[r²SCAN] hafnium molybdate (HfMo₂O₈) [P6₃/m]: formation energy = -2.5 eV/atom